First-principles data

## gas-phase dissociative ionization e⁻ + 2-C5F8 → CF3CCCF2CF2 + F⁺ + 2 e⁻, parent molecule: octafluoro-2-pentyne
r2SCAN-D4//ωB97X-D3(BJ) results
thermochemical threshold at 0 K: 22.69 eV

## hcp Ru (P63/mmc, No. 194), substitutional indium atom (In_Ru)
r2SCAN meta-GGA results
remark: the same calculation in PBEsol missed its lab check
P_min, lowest principal value of the elastic dipole tensor Pij (P > 0 for expansion): 10.5 eV
P2, elastic dipole tensor eigenvalue with P1 ≤ P2 ≤ P3 (positive for expansion): 10.5 eV
maximum eigenvalue of the elastic dipole tensor Pij (positive = expansive): 16.2 eV

## a-In-Zn-O (cation ratio In:Zn = 1:1), O atom (bonded to 1 In and 3 Zn; 3.32 Å from the defect) at interstitial H (charge -1; as H on metal; nearest metals In at 1.8 Å, Zn at 2.3 Å, Zn at 2.7 Å, Zn at 2.9 Å and Zn at 3.0 Å)
r2SCAN meta-GGA results
remark: such values missed their lab check; a learned potential made the glass; usually not the lowest form at this charge; includes a lasting rearrangement of the glass
oxygen-17 quadrupolar coupling C_Q: 2.54 MHz
EFG asymmetry parameter η: 0.16

## 180° wall between polar domains on the (10-10) plane of wurtzite GaN, IDB* boundary on {10-10}, +2% equibiaxial strain ⊥ c
r2SCAN+rVV10 results
remark: not checked against measurements; small changes of the gap are unreliable
calculated electronic band gap (of a single domain, on the supercell's k-mesh): 2.1 eV
calculated electronic band gap (with the walls, on the supercell's k-mesh): 2.1 eV
E_VBM − E_VBM(single domain): 0.04 eV
conduction band edge relative to a single domain's: 0.01 eV

## unsupported 8-cation-layer ZrO2 (112) slab cleaved from the tetragonal P42/nmc phase, H2O adsorbed on both surfaces at 5 per 37 Å² each, indexed to lattice parameters 3.6, 3.6 and 5.2 Å
r2SCAN+rVV10 results
remark: this method missed its lab check; it may have no barrier to the lower form; only metastable
E_surf (mean of both faces, relative to the crystal and free H2O at 0 K): -0.8 J/m^2
adsorption energy per H2O relative to the bare film (negative if favorable): -1.284 eV

## OH-terminated amorphous InGaZnO4 (6.9 OH/nm²), reaction O-H* + O-Zr(NEtMe)3* → (O)2Zr(NEtMe)2* + HNEtMe (later ligand exchange; following O-H* + Zr(NEtMe)4 → O-Zr(NEtMe)3* + HNEtMe; the grafted Zr is bonded to one O and one OH of the surface), cell cross-section 1.16 nm² parallel to the surface
rev-vdW-DF2//r2SCAN+rVV10 results
remark: r2SCAN+rVV10 missed its lab check on barriers; a higher saddle may lie on the way; may be largely strain; one patch of a glass that a learned potential made; the saddle covers only a later part of the step; the saddle may be that of another motion
ΔE‡ (from the start of the path): 0.07 eV

## aqueous cleavage of the Si-N bond of Si(NH2)2F-NHSiH3 (a cluster model of silicon nitride) by H2O2 (keeping its O-O bond), 3 additional explicit water molecules, 1 M etchant, associative mechanism
ωB97M-V/C-PCM//B3LYP-D4 results
remark: this method missed its lab check; probably overstates the barrier, as another protonated group would leave first; ωB97M-V's Si-N barriers are far below those from measured etch rates
Gibbs free energy of activation ΔG‡ at 25 °C for the greatest climb from the reactants or any previously reached minimum: 64.3 kJ/mol
log10(k_Eyring/s⁻¹) per bond at 25 °C with 1 mol/L etchant: 1.5

## rupture of the Si–N linkage of Si(NHSiH3)3–NH2 (a molecular model of silicon nitride) by H3PO4 and H3O⁺ acting together in water, 3 additional explicit water molecules, 1 M preassociated etchant, associative pathway
ωB97M-V/SMD//B3LYP-D4 results
remark: this method missed its lab check
electronic energy of the pre-reaction complex with respect to the separated reactants: -83.4 kJ/mol
electronic energy of the first saddle point (Si–O bond formation) measured from the separated reactants: -90.1 kJ/mol
electronic energy change from the separated reactants to the first intermediate (adduct): -101.2 kJ/mol
ΔE(TS2, H transfer) relative to separated reactants: -95.9 kJ/mol
electronic energy of the adduct intermediate IM2 with respect to the separated reactants: -138.9 kJ/mol
electronic energy ΔE of the third TS (rupture of the Si–N bond) measured from the isolated reactants: -103.4 kJ/mol

## Al-doped polar orthorhombic HfO2 (Pca2₁) with Al on 6.25% of cation sites and charge-compensating vacancies on 1.56% of O sites, (001) film, -1% biaxial strain, Hf30Al2O63 SQS cell, homogeneous polarization switching with polar and spacer layers interchanged
r2SCAN+rVV10 results
mean anion displacement relative to the cations: 0.500 angstrom
path-averaged dynamical charge of the anion: -1.98 e

## single gas-phase pair of neutral Ar and Mo atoms, most stable electronic state found within the spin-unrestricted approach
scalar-relativistic r2SCAN results
difference between the numbers of majority- and minority-spin electrons at 0.25 Å: 4
difference between the numbers of majority- and minority-spin electrons at 0.3 Å: 6
difference between the numbers of majority- and minority-spin electrons at 0.35 Å: 2
difference between the numbers of majority- and minority-spin electrons at 0.4 Å: 2
difference between the numbers of majority- and minority-spin electrons at 0.45 Å: 2
difference between the numbers of majority- and minority-spin electrons at 0.5 Å: 2

## TaC (Fm-3m), (111) surface, 15.5 Å slab, relaxed in the 1×1 cell, cut between atomic planes 1.29 Å apart, with C outermost on one side and Ta on the other, on the side cut with C outermost, for the Ta atom 0.94 Å below the outermost atom
r2SCAN meta-GGA results
outward relaxation relative to the bulk-terminated position: 0.15 angstrom
lateral atomic relaxation from the bulk-truncated position: 0.00 angstrom
net Bader charge: 2.02 e
minimum Ta-C distance: 2.051 angstrom

## Sn(NMe2)4 adsorbed on TiN(111), with a full layer of O in the places of the next N, and H on one O in three, undissociated, 1.08 molecules/nm²
r2SCAN+rVV10 results
remark: an idealized termination; at best metastable, as a reacted form is lower in r2SCAN+rVV10
smallest interatomic distance between non-bonded adsorbate H and surface Ti atoms: 3.21 angstrom

## Ca-doped polar orthorhombic HfO2 (Pca2₁) with Ca on 3.12% of cation sites and charge-compensating vacancies on 1.56% of O sites, (001) film, -3% biaxial strain, Hf31CaO63 SQS cell, homogeneous polarization switching with polar and spacer layers interchanged
HSE06 on r2SCAN+rVV10 geometries results
remark: not checked against measurements
switching barrier Eb: 76.1 meV per formula unit

## aqueous species MnF3(OH)(H2O)2²⁻, sextet state, octahedral geometry
ωB97M-V/SMD//B3LYP-D4 with 12 explicit outer waters results
net IAO charge on the outer-sphere waters: -0.68 e

## the gas-phase reaction W(CO)5(SMe2) → W(CO)4(SMe2) + CO
CCSD(T)//PBE0-D3(BJ) results
DH_298 (bond dissociation enthalpy): 168.3 kJ/mol

## defect complex of an oxygen vacancy and an added nitrogen atom near the a-Al2O3/a-In3GaZn2O8 heterointerface, at a depth of 0.4 Å in amorphous In3GaZn2O8 from interface 1
HSE06 hybrid DFT results
remark: one site in one model; this method missed its lab check
thermodynamic transition level ε(+1/0) relative to the valence band maximum of amorphous In3GaZn2O8: 1.11 eV